First-principles data

We ran HSE06 on FePd2Au(110) (P4/mmm, tetragonal) (t_film = 5.9 Å) and found that its work function Φ is 4.68 eV.
When FeSbSe (P2_1/c, monoclinic) is calculated with HSE06, the formation enthalpy is 0.03 eV atom⁻¹.